Simulation summary

## Ba$_{2}$YCuO$_{4}$ (space group P4/mmm)
HSE06 hybrid DFT results
theoretical band gap: 3.3 eV

## BaLu2F8 (space group C2/m)
GGA-PBE results
volume: 14 Å³/atom

## TlBiF$_{6}$ (space group R$\bar{3}$)
HSE06 hybrid DFT results
theoretical least direct gap: 4.50 eV

## Li3NbO4 (space group Cmcm)
r2SCAN meta-GGA results
net moment: 0.0 μB/atom

## K$_{2}$PtSe$_{2}$ (space group Immm)
HSE06 hybrid DFT results
theoretical least direct gap: 2.61 eV
density: 5.23 g/cm³
energy above competing phases: -76 meV/atom

## Al3RhO6 (space group R-3)
r2SCAN meta-GGA results
density: 5.14 g/cm³
energy above competing phases: 48 meV/atom
cohesive energy: 5.98 eV/atom

## TlLuF$_{4}$ (space group Cmcm)
HSE06 hybrid DFT results
theoretical band gap: 5.8 eV

## EuBeF$_{4}$ (space group I4$_{1}$/a)
PBE0 results
band gap by PBE0: 4.63 eV

## WRe2OsN (space group P63mc)
r2SCAN meta-GGA results
volume: 13 Å³/atom

## Lu2MnPt2 (space group P4/mbm)
r2SCAN meta-GGA results
volume: 20 Å³/atom

## MgPd$_{3}$HgIn (space group P4/nmm)
r2SCAN meta-GGA results
energy of formation: -0.5 eV/atom

## Li$_{2}$CoTiO$_{4}$ (space group C2)
r2SCAN meta-GGA results
volume: 9 Å³/atom

## ScGe (scandium monogermanide) (space group Pnma)
GGA-PBE results
net moment: 0.0 μB/atom

## CdGeN$_{2}$ (cadmium germanium nitride) (space group I$\bar{4}$2d)
r2SCAN meta-GGA results
density: 6.78 g/cm³
energy above competing phases: 10 meV/atom
cohesive energy: 3.73 eV/atom

## La$_{2}$CdS$_{2}$I$_{4}$ (space group R$\bar{3}$m)
r2SCAN+rVV10 results
volume: 36 Å³/atom

## inverse spinel nickel thioindate (space group Imma)
r2SCAN+rVV10 results
net moment: 0.0 μB/atom

## CaFe$_{2}$O$_{4}$ (monocalcium ferrite) (space group Cmc2$_{1}$)
HSE06 hybrid DFT results
largest atomic moment: 3.70 μB
magnetisation: 0.00 T
lead of parallel spins over the best other order: -291 meV per magnetic atom
observed: CaFe2O4 (Pnma): ordered moment = 4 μB (for Fe, 4.2 K)

## CsInSe$_{2}$ (space group Immm)
r2SCANh results
theoretical band gap: 2.8 eV
observed: CsInSe2 (phase not stated): band gap = 2.81 eV

## Na3AgCdOF4 (space group P4mm)
r2SCAN meta-GGA results
density: 4.89 g/cm³
energy above competing phases: 63 meV/atom
cohesive energy: 3.58 eV/atom

## Si$_{2}$CNF (space group Pca2$_{1}$)
HSE06 hybrid DFT results
theoretical least direct gap: 5.17 eV

## K$_{2}$CrVF$_{6}$ (space group Fm$\bar{3}$m)
r2SCAN meta-GGA results
largest atomic moment: 3.09 μB
magnetisation: 0.08 T
lead of parallel spins over the best other order: -21 meV per magnetic atom

## Cs2CoCrS4 (space group C2)
r2SCAN meta-GGA results
net moment: 0.0 μB/atom

## YFe$_{4}$Cu$_{2}$ (space group P4$_{2}$/mnm)
r2SCAN meta-GGA results
density: 7.09 g/cm³
energy above competing phases: 180 meV/atom
cohesive energy: 4.29 eV/atom
states at Fermi level: 0.62 per eV per atom

## BiIrTe (space group Pmn2$_{1}$)
r2SCAN meta-GGA results
density: 11.90 g/cm³
energy above competing phases: -80 meV/atom
cohesive energy: 4.17 eV/atom
states at Fermi level: 0.127 per eV per atom
observed: BiIrTe (pyrite type, Pa-3): density = 12.79 g/cm³ (298 K, X-ray density)

## YbLuMgSi2 (space group Cmmm)
r2SCAN meta-GGA results
bulk modulus: 74 GPa

## MnRhPd (space group I4mm)
r2SCAN meta-GGA results
net moment: 0.0 μB/atom

## Ba3Lu2Hf3O12 (space group R3)
HSE06 hybrid DFT results
theoretical least direct gap: 5.84 eV
density: 8.59 g/cm³
energy above competing phases: 69 meV/atom

## UBC (uranium boron carbide) (space group Pnma), compare: structure
RPBE against the same structure results
energy in RPBE above the lower structure in its try's report: 20 meV per atom

## K$_{3}$O(N$_{3}$) (space group P2$_{1}$/c)
r2SCAN+rVV10 results
volume: 19 Å³/atom

## CaMgZrO$_{4}$ (space group Pmc2$_{1}$)
r2SCAN meta-GGA results
net moment: 0.0 μB/atom

## La$_{2}$BiAs (space group R$\bar{3}$m)
r2SCAN meta-GGA results
density: 7.03 g/cm³
energy above competing phases: 25 meV/atom
cohesive energy: 4.80 eV/atom
states at Fermi level: 0.08 per eV per atom

## PaCo$_{2}$Si$_{2}$ (space group I4/mmm)
GGA-PBE results
energy of formation: -0.8 eV/atom